Simulation summary

ZnCd4S4Te (I-4) by rSCAN (remark: doubtful: it includes the strain energy of another functional's geometry) → ΔH_f -0.75 eV/atom
K2TiCl6 (P-3m1) by DFT (LDA) → ΔH_f -2.05 eV/atom [experiment: K2TiCl6 (Fm-3m): formation enthalpy -1747 kJ/mol]
ordered Mg0.75Hg0.25O (R-3m) by DFT-r2SCAN → ΔH_f -2.27 eV/atom
PdP2O6 (Pmna) by DFT-PBEsol → ΔH_f -1.77 eV/atom